DFT results

When Hg3 Zr1 [Pm-3m, no. 221] (structure optimized with r2SCAN) is calculated with HSE06 (remark: the lattice has imaginary phonons at 295 K in one or more functionals), the ρ₀λ figure of merit in the constant-mean-free-path approximation is 11.9 ×10⁻¹⁶ Ω m².

When O1 Zr3 [R32, no. 155] (structure optimized with r2SCAN) is calculated with r²SCAN + SOC, the product of bulk resistivity and electron mean free path for current along a, with constant mean free path is 59.0 ×10⁻¹⁶ Ω m², the ρλ along the c axis at constant λ is 27.0 ×10⁻¹⁶ Ω m² and the ρλ (constant λ, from direction-averaged σ) is 42.3 ×10⁻¹⁶ Ω m².

We ran LAK on Al9 Ni2 Sr1 [P6/mmm, no. 191] (structure optimized with r2SCAN) and found that its product of bulk resistivity and electron mean free path for current along a, with constant mean free path is 21.8 ×10⁻¹⁶ Ω m², its ρλ along the c axis at constant λ is 16.1 ×10⁻¹⁶ Ω m² and its ρλ (constant λ, from direction-averaged σ) is 19.5 ×10⁻¹⁶ Ω m².

We ran LAK on La2 Te5 [Cmcm, no. 63] (r2SCAN-relaxed structure, a < c < b) (remark: without dispersion, so weakly bound layers or chains may lie too far apart) and found that its product of bulk resistivity and electron mean free path for current along a, with constant mean free path is 16.7 ×10⁻¹⁶ Ω m², its product of bulk resistivity and electron mean free path for current along b, with constant mean free path is 214000 ×10⁻¹⁶ Ω m², its ρλ along the c axis at constant λ is 16.7 ×10⁻¹⁶ Ω m² and its ρλ (constant λ, from direction-averaged σ) is 25.1 ×10⁻¹⁶ Ω m².

When LaOs2B2 [Fddd] (r2SCAN structure, axes a < b < c) is calculated with r2SCAN, the product of bulk resistivity and electron mean free path for current along a, with constant mean free path is 45.0 ×10⁻¹⁶ Ω m², the product of bulk resistivity and electron mean free path for current along b, with constant mean free path is 20.0 ×10⁻¹⁶ Ω m², the ρλ along the c axis at constant λ is 21.1 ×10⁻¹⁶ Ω m² and the ρλ (constant λ, from direction-averaged σ) is 25.1 ×10⁻¹⁶ Ω m².

We ran RPBE on La1 Os2 Si2 [I4/mmm, no. 139] (remark: not checked against measurements) and found that its product of bulk resistivity and electron mean free path for current along a, with constant mean free path is 20.5 ×10⁻¹⁶ Ω m², its ρλ along the c axis at constant λ is 9.96 ×10⁻¹⁶ Ω m² and its product of bulk resistivity and electron mean free path, averaged over current directions, with constant mean free path is 15.2 ×10⁻¹⁶ Ω m².

When Ba3 Cr1 N3 [P6_3/m, no. 176] (structure optimized with r2SCAN) is calculated with PBEsol (remark: the structure isn't fully relaxed), the product of bulk resistivity and electron mean free path for current along a, with constant mean free path is 1190 ×10⁻¹⁶ Ω m², the ρλ along the c axis at constant λ is 40.1 ×10⁻¹⁶ Ω m² and the ρλ (constant λ, from direction-averaged σ) is 113 ×10⁻¹⁶ Ω m².

When LuAu2 [I4/mmm] (r2SCAN structure) is calculated with HSE06, the product of bulk resistivity and electron mean free path for current along a, with constant mean free path is 16.6 ×10⁻¹⁶ Ω m², the ρλ along the c axis at constant λ is 15.0 ×10⁻¹⁶ Ω m² and the ρλ (constant λ, from direction-averaged σ) is 16.0 ×10⁻¹⁶ Ω m².

When AuCu3-type ScIn3 [Pm-3m] (r2SCAN structure) is calculated with r2SCAN, the ρ₀λ figure of merit in the constant-mean-free-path approximation is 11.1 ×10⁻¹⁶ Ω m².

We ran PBEsol on NaAuIn2 [Cmcm] (r2SCAN structure, axes a < c < b) and found that its product of bulk resistivity and electron mean free path for current along a, with constant mean free path is 15.4 ×10⁻¹⁶ Ω m², its product of bulk resistivity and electron mean free path for current along b, with constant mean free path is 24.0 ×10⁻¹⁶ Ω m², its ρλ along the c axis at constant λ is 14.3 ×10⁻¹⁶ Ω m² and its ρλ (constant λ, from direction-averaged σ) is 17.0 ×10⁻¹⁶ Ω m².

When Ag2 Al1 Li1 [Fm-3m, no. 225] (structure optimized with r2SCAN) is calculated with HSE06, the ρ₀λ figure of merit in the constant-mean-free-path approximation is 8.73 ×10⁻¹⁶ Ω m².

When Ni1 Si3 Y1 [Cmmm, no. 65] (r2SCAN-relaxed structure, a < c < b) is calculated with r²SCAN + SOC, the product of bulk resistivity and electron mean free path for current along a, with constant mean free path is 15.0 ×10⁻¹⁶ Ω m², the product of bulk resistivity and electron mean free path for current along b, with constant mean free path is 49.5 ×10⁻¹⁶ Ω m², the ρλ along the c axis at constant λ is 16.2 ×10⁻¹⁶ Ω m² and the ρλ (constant λ, from direction-averaged σ) is 20.2 ×10⁻¹⁶ Ω m².

We ran LAK on Ni2 Sn1 Zr2 [P4/mbm, no. 127] (structure optimized with r2SCAN) and found that its product of bulk resistivity and electron mean free path for current along a, with constant mean free path is 39.9 ×10⁻¹⁶ Ω m², its ρλ along the c axis at constant λ is 7.95 ×10⁻¹⁶ Ω m² and its ρλ (constant λ, from direction-averaged σ) is 17.1 ×10⁻¹⁶ Ω m².

When Sn1 Sr1 [Cmcm, no. 63] (r2SCAN-optimized geometry with lattice parameters c < a < b) is calculated with PBEsol, the product of bulk resistivity and electron mean free path for current along a, with constant mean free path is 36.5 ×10⁻¹⁶ Ω m², the product of bulk resistivity and electron mean free path for current along b, with constant mean free path is 60.9 ×10⁻¹⁶ Ω m², the ρλ along the c axis at constant λ is 22.7 ×10⁻¹⁶ Ω m² and the ρλ (constant λ, from direction-averaged σ) is 34.1 ×10⁻¹⁶ Ω m².

We ran PBEsol on Ba1 Pt1 Si3 [I4mm, no. 107] (structure optimized with r2SCAN) and found that its product of bulk resistivity and electron mean free path for current along a, with constant mean free path is 14.6 ×10⁻¹⁶ Ω m², its ρλ along the c axis at constant λ is 23.4 ×10⁻¹⁶ Ω m² and its ρλ (constant λ, from direction-averaged σ) is 16.7 ×10⁻¹⁶ Ω m².

When skutterudite LaRu4Sb12 (structure optimized with r2SCAN) is calculated with PBEsol, the ρ₀λ figure of merit in the constant-mean-free-path approximation is 37.3 ×10⁻¹⁶ Ω m².

When Ag2 Bi1 O3 [Pnna, no. 52] (r2SCAN-relaxed structure, a < b < c) is calculated with LAK (remark: its Fermi surface is small, so slight doping could change this greatly), the product of bulk resistivity and electron mean free path for current along a, with constant mean free path is 348 ×10⁻¹⁶ Ω m², the product of bulk resistivity and electron mean free path for current along b, with constant mean free path is 100 ×10⁻¹⁶ Ω m², the ρλ along the c axis at constant λ is 383 ×10⁻¹⁶ Ω m² and the ρλ (constant λ, from direction-averaged σ) is 194 ×10⁻¹⁶ Ω m².

We ran HSE06 on Ge1 Ir1 Ti1 [Pnma, no. 62] (geometry optimized at the r²SCAN level, axis convention b < a < c) and found that its product of bulk resistivity and electron mean free path for current along a, with constant mean free path is 24.5 ×10⁻¹⁶ Ω m², its product of bulk resistivity and electron mean free path for current along b, with constant mean free path is 18.0 ×10⁻¹⁶ Ω m², its ρλ along the c axis at constant λ is 12.5 ×10⁻¹⁶ Ω m² and its ρλ (constant λ, from direction-averaged σ) is 17.0 ×10⁻¹⁶ Ω m².

When C14 Laves phase Li2Ca [P63/mmc] (r2SCAN structure) is calculated with LAK, the product of bulk resistivity and electron mean free path for current along a, with constant mean free path is 12.3 ×10⁻¹⁶ Ω m², the ρλ along the c axis at constant λ is 16.7 ×10⁻¹⁶ Ω m² and the ρλ (constant λ, from direction-averaged σ) is 13.5 ×10⁻¹⁶ Ω m².

We ran LAK on ilmenite silver bismuthate (structure optimized with r2SCAN) (remark: its Fermi surface is small, so slight doping could change this greatly) and found that its product of bulk resistivity and electron mean free path for current along a, with constant mean free path is 243 ×10⁻¹⁶ Ω m², its ρλ along the c axis at constant λ is 207 ×10⁻¹⁶ Ω m² and its ρλ (constant λ, from direction-averaged σ) is 230 ×10⁻¹⁶ Ω m².

When Ca1 Co1 Si1 [P4/nmm, no. 129] (structure optimized with r2SCAN) is calculated with HSE06 (remark: without dispersion, so weakly bound layers or chains may lie too far apart), the product of bulk resistivity and electron mean free path for current along a, with constant mean free path is 18.0 ×10⁻¹⁶ Ω m², the ρλ along the c axis at constant λ is 14.8 ×10⁻¹⁶ Ω m² and the ρλ (constant λ, from direction-averaged σ) is 16.8 ×10⁻¹⁶ Ω m².

We ran r2SCAN on BaAg5 [P6/mmm] (remark: not checked against measurements) and found that its product of bulk resistivity and electron mean free path for current along a, with constant mean free path is 21.0 ×10⁻¹⁶ Ω m², its ρλ along the c axis at constant λ is 8.97 ×10⁻¹⁶ Ω m² and its product of bulk resistivity and electron mean free path, averaged over current directions, with constant mean free path is 14.5 ×10⁻¹⁶ Ω m².

We ran PBEsol on Au3Cd [Pm-3m] (remark: not checked against measurements) and found that its ρ₀λ figure of merit in the constant-mean-free-path approximation is 8.85 ×10⁻¹⁶ Ω m².

We ran LAK on TiAl3-type NbGa3 (structure optimized with r2SCAN) and found that its product of bulk resistivity and electron mean free path for current along a, with constant mean free path is 64.6 ×10⁻¹⁶ Ω m², its ρλ along the c axis at constant λ is 45.3 ×10⁻¹⁶ Ω m² and its ρλ (constant λ, from direction-averaged σ) is 56.6 ×10⁻¹⁶ Ω m².

When Ru3 Sn7 [Im-3m, no. 229] (structure optimized with r2SCAN) is calculated with HSE06, the ρ₀λ figure of merit in the constant-mean-free-path approximation is 25.7 ×10⁻¹⁶ Ω m².

When B6 La3 Ru8 [Fmmm, no. 69] (r2SCAN-relaxed structure, a < b < c) is calculated with LAK, the product of bulk resistivity and electron mean free path for current along a, with constant mean free path is 11.5 ×10⁻¹⁶ Ω m², the product of bulk resistivity and electron mean free path for current along b, with constant mean free path is 20.1 ×10⁻¹⁶ Ω m², the ρλ along the c axis at constant λ is 19.7 ×10⁻¹⁶ Ω m² and the ρλ (constant λ, from direction-averaged σ) is 16.0 ×10⁻¹⁶ Ω m².

We ran r²SCAN + SOC on CaZnPb [P63/mmc] (r2SCAN structure) and found that its product of bulk resistivity and electron mean free path for current along a, with constant mean free path is 69.8 ×10⁻¹⁶ Ω m², its ρλ along the c axis at constant λ is 206 ×10⁻¹⁶ Ω m² and its ρλ (constant λ, from direction-averaged σ) is 89.5 ×10⁻¹⁶ Ω m².

We ran RPBE on B1 Re3 [Cmcm, no. 63] (remark: not checked against measurements; the lattice has imaginary phonons at 295 K in one or more functionals) and found that its product of bulk resistivity and electron mean free path for current along a, with constant mean free path is 7.40 ×10⁻¹⁶ Ω m², its product of bulk resistivity and electron mean free path for current along b, with constant mean free path is 15.3 ×10⁻¹⁶ Ω m², its ρλ along the c axis at constant λ is 8.58 ×10⁻¹⁶ Ω m² and its product of bulk resistivity and electron mean free path, averaged over current directions, with constant mean free path is 9.46 ×10⁻¹⁶ Ω m².

We ran r²SCAN + SOC on ScAuGe [P63mc] (r2SCAN structure) (remark: its Fermi surface is small, so slight doping could change this greatly) and found that its product of bulk resistivity and electron mean free path for current along a, with constant mean free path is 153 ×10⁻¹⁶ Ω m², its ρλ along the c axis at constant λ is 165 ×10⁻¹⁶ Ω m² and its ρλ (constant λ, from direction-averaged σ) is 157 ×10⁻¹⁶ Ω m².

We ran r²SCAN + SOC on Bi3 Sr2 [Pnna, no. 52] (crystal structure from r²SCAN, lattice constants ordered c < b < a) (remark: without dispersion, so weakly bound layers or chains may lie too far apart) and found that its product of bulk resistivity and electron mean free path for current along a, with constant mean free path is 151 ×10⁻¹⁶ Ω m², its product of bulk resistivity and electron mean free path for current along b, with constant mean free path is 35.2 ×10⁻¹⁶ Ω m², its ρλ along the c axis at constant λ is 36.5 ×10⁻¹⁶ Ω m² and its ρλ (constant λ, from direction-averaged σ) is 48.1 ×10⁻¹⁶ Ω m².

When Cl6 N1 Sc4 [Pbam, no. 55] (r2SCAN-optimized geometry with lattice parameters c < a < b) is calculated with r2SCAN, the product of bulk resistivity and electron mean free path for current along a, with constant mean free path is 496 ×10⁻¹⁶ Ω m², the product of bulk resistivity and electron mean free path for current along b, with constant mean free path is 499 ×10⁻¹⁶ Ω m², the ρλ along the c axis at constant λ is 17.1 ×10⁻¹⁶ Ω m² and the ρλ (constant λ, from direction-averaged σ) is 47.9 ×10⁻¹⁶ Ω m².

When Be1 Pd2 [I4/mmm, no. 139] (structure optimized with r2SCAN) is calculated with PBEsol, the product of bulk resistivity and electron mean free path for current along a, with constant mean free path is 8.23 ×10⁻¹⁶ Ω m², the ρλ along the c axis at constant λ is 10.2 ×10⁻¹⁶ Ω m² and the ρλ (constant λ, from direction-averaged σ) is 8.78 ×10⁻¹⁶ Ω m².